Simulation summary

* the sublimation 1/2 Mg2(C10H18N2P)4(s) → MgC20H36N4P2(g) (C10H18N2P has SMILES CC(C)(C)c1n[n-]c(C(C)(C)C)p1), molecular crystal, space group P21/c, 2 formula units per primitive cell, an ordered model of a disordered crystal: rev-vdW-DF2 (remark: this method missed its lab check on differences between like compounds; this functional's sublimation energies depend on the pseudopotentials) electronic energy change on sublimation (no vibrational terms) 221.6 kJ/mol, approximate solid-to-gas enthalpy change at 298 K (static energy change − 2RT) 216.6 kJ/mol
* solid Cd(C17H29)2 (C17H29 has SMILES CC(C)(C)c1cc(C(C)(C)C)[c-](C(C)(C)C)c1), molecular crystal, space group P21/c, 2 formula units per primitive cell: r²SCAN-D4//rev-vdW-DF2 (remark: the same calculation in rev-vdW-DF2 missed its lab check on differences between like compounds) electronic energy change on sublimation (no vibrational terms) 137.9 kJ/mol, approximate solid-to-gas enthalpy change at 298 K (static energy change − 2RT) 132.9 kJ/mol, D4 dispersion contribution to the static sublimation energy 105.1 kJ/mol
* solid Fe(C5H4Br)2 (C5H4Br has SMILES Brc1ccc[cH-]1), molecular crystal, space group P21, 2 formula units per primitive cell: rev-vdW-DF2 (remark: this method missed its lab check on differences between like compounds; this functional's sublimation energies depend on the pseudopotentials) electronic energy change on sublimation (no vibrational terms) 100.1 kJ/mol, enthalpy change on sublimation at 298 K 95.7 kJ/mol, ΔE (crystal → unrelaxed gas-phase molecules) 104.5 kJ/mol, conformational energy change from the in-crystal to the relaxed gas-phase geometry -4.3 kJ/mol
* the sublimation Ga2(C4H11OSi)2(CH2SiMe3)4(s) → Ga2(C4H11OSi)2(CH2SiMe3)4(g) (C4H11OSi has SMILES C[Si](C)(C)C[O-], CH2SiMe3 has SMILES C[Si](C)(C)[CH2-]), molecular crystal, space group P-1, 2 formula units per primitive cell: PBE0-D4//rev-vdW-DF2 (remark: the same calculation in rev-vdW-DF2 missed its lab check on differences between like compounds) electronic energy change on sublimation (no vibrational terms) 148.9 kJ/mol, enthalpy change on sublimation at 298 K 145.4 kJ/mol, D4 dispersion contribution to the static sublimation energy 176.9 kJ/mol
* solid Ca(C9H23N3)(C2H12B2N)2 (C9H23N3 has SMILES CN(C)CCN(C)CCN(C)C, C2H12B2N has SMILES [BH3-][N+]([BH3-])(C)C), molecular crystal, space group P21/c, 4 formula units per primitive cell, hypothetical packing copied from the Ba analogue: rev-vdW-DF2 (remark: this method missed its lab check on differences between like compounds; this functional's sublimation energies depend on the pseudopotentials) electronic energy change on sublimation (no vibrational terms) 147.9 kJ/mol, approximate solid-to-gas enthalpy change at 298 K (static energy change − 2RT) 142.9 kJ/mol, ΔE (crystal → unrelaxed gas-phase molecules) 157.2 kJ/mol, conformational energy change from the in-crystal to the relaxed gas-phase geometry -9.3 kJ/mol
* sublimation 1/2 In2(NHtBu)2(NMe2)4(s) → InC8H22N3(g), molecular crystal, space group P21/c, 2 formula units per primitive cell, hypothetical packing copied from the Al analogue: r²SCAN-D4//rev-vdW-DF2 (remark: the same calculation in rev-vdW-DF2 missed its lab check on differences between like compounds; the real compound may be bridged, and far less volatile) electronic energy change on sublimation (no vibrational terms) 176.9 kJ/mol, approximate solid-to-gas enthalpy change at 298 K (static energy change − 2RT) 171.9 kJ/mol
* solid V(C12H18N)2 (C12H18N has SMILES c1c[cH-]c(CCN2CCCCC2)c1), molecular crystal, space group P21/c, 2 formula units per primitive cell: r²SCAN+rVV10//rev-vdW-DF2 (remark: the same calculation in rev-vdW-DF2 missed its lab check on differences between like compounds) electronic energy change on sublimation (no vibrational terms) 166.3 kJ/mol, approximate solid-to-gas enthalpy change at 298 K (static energy change − 2RT) 161.3 kJ/mol
* solid Fe(C9H10BN6)2 (C9H10BN6 has SMILES c1cnn([BH-](n2cccn2)n2cccn2)c1), molecular crystal, space group P21/c, 4 formula units per primitive cell: r²SCAN-D4//rev-vdW-DF2 (remark: the same calculation in rev-vdW-DF2 missed its lab check on differences between like compounds) electronic energy change on sublimation (no vibrational terms) 135.2 kJ/mol, approximate solid-to-gas enthalpy change at 298 K (static energy change − 2RT) 130.2 kJ/mol, D4 dispersion contribution to the static sublimation energy 101.6 kJ/mol
* solid Fe(C13H19)2 (C13H19 has SMILES C=C(C)[CH-]C1=CCC2CC1C2(C)C), molecular crystal, space group P21, 2 formula units per primitive cell: r²SCAN+rVV10//rev-vdW-DF2 (remark: the same calculation in rev-vdW-DF2 missed its lab check on differences between like compounds) electronic energy change on sublimation (no vibrational terms) 135.6 kJ/mol, approximate solid-to-gas enthalpy change at 298 K (static energy change − 2RT) 130.7 kJ/mol
* solid La(C12H19)3 (C12H19 has SMILES Cc1c(C)c(C)[c-](C(C)C)c1C), molecular crystal, space group C2/c, 4 formula units per primitive cell: rev-vdW-DF2 (remark: this method missed its lab check on differences between like compounds; this functional's sublimation energies depend on the pseudopotentials) electronic energy change on sublimation (no vibrational terms) 180.7 kJ/mol, approximate solid-to-gas enthalpy change at 298 K (static energy change − 2RT) 175.8 kJ/mol, ΔE (crystal → unrelaxed gas-phase molecules) 189.6 kJ/mol, conformational energy change from the in-crystal to the relaxed gas-phase geometry -8.9 kJ/mol
* solid Sm(C5H4SiMe3)3 (C5H4SiMe3 has SMILES C[Si](C)(C)c1cc[cH-]c1), molecular crystal, space group Pbca, 8 formula units per primitive cell: PBE0-D4//rev-vdW-DF2 (remark: the same calculation in rev-vdW-DF2 missed its lab check on differences between like compounds) electronic energy change on sublimation (no vibrational terms) 130.4 kJ/mol, approximate solid-to-gas enthalpy change at 298 K (static energy change − 2RT) 125.4 kJ/mol, D4 dispersion contribution to the static sublimation energy 155.1 kJ/mol
* Fe(C11H18NS)(C5H5) in solid form, molecular crystal, space group P21/c, 4 formula units per primitive cell, an ordered model of a disordered crystal: r²SCAN+rVV10//rev-vdW-DF2 (remark: the same calculation in rev-vdW-DF2 missed its lab check on differences between like compounds) electronic energy change on sublimation (no vibrational terms) 125.5 kJ/mol, approximate solid-to-gas enthalpy change at 298 K (static energy change − 2RT) 120.6 kJ/mol
* solid Fe(C6H6NO2)3 (C6H6NO2 has SMILES CC(=O)C(C#N)=C(C)[O-]), molecular crystal, space group P21/c, 8 formula units per primitive cell: r²SCAN+rVV10//rev-vdW-DF2 (remark: the same calculation in rev-vdW-DF2 missed its lab check on differences between like compounds) electronic energy change on sublimation (no vibrational terms) 191.6 kJ/mol, approximate solid-to-gas enthalpy change at 298 K (static energy change − 2RT) 186.6 kJ/mol
* solid Er(C11H20N2)(C11H19N2)3 (C11H20N2 has SMILES CC(C)(C)c1cc(C(C)(C)C)[nH]n1, C11H19N2 has SMILES CC(C)(C)c1cc(C(C)(C)C)[n-]n1), molecular crystal, space group P21/c, 4 formula units per primitive cell: rev-vdW-DF2 (remark: this method missed its lab check on differences between like compounds; this functional's sublimation energies depend on the pseudopotentials) electronic energy change on sublimation (no vibrational terms) 191.5 kJ/mol, approximate solid-to-gas enthalpy change at 298 K (static energy change − 2RT) 186.5 kJ/mol, ΔE (crystal → unrelaxed gas-phase molecules) 205.0 kJ/mol, conformational energy change from the in-crystal to the relaxed gas-phase geometry -13.5 kJ/mol
* solid Cr(C13H16)(CO)3 (C13H16 has SMILES C1=CC(Cc2ccccc2)CCC1), molecular crystal, space group P21/c, 4 formula units per primitive cell: PBE0-D4//rev-vdW-DF2 (remark: the same calculation in rev-vdW-DF2 missed its lab check on differences between like compounds) electronic energy change on sublimation (no vibrational terms) 124.1 kJ/mol, approximate solid-to-gas enthalpy change at 298 K (static energy change − 2RT) 119.1 kJ/mol, D4 dispersion contribution to the static sublimation energy 122.1 kJ/mol
* solid Sn(C5H8NS2)(tBu)2Cl (C5H8NS2 has SMILES S=C([S-])N1CCCC1), molecular crystal, space group P21/c, 8 formula units per primitive cell, an ordered model of a disordered crystal: r²SCAN-D4//rev-vdW-DF2 (remark: the same calculation in rev-vdW-DF2 missed its lab check on differences between like compounds) electronic energy change on sublimation (no vibrational terms) 121.1 kJ/mol, approximate solid-to-gas enthalpy change at 298 K (static energy change − 2RT) 116.1 kJ/mol, D4 dispersion contribution to the static sublimation energy 75.7 kJ/mol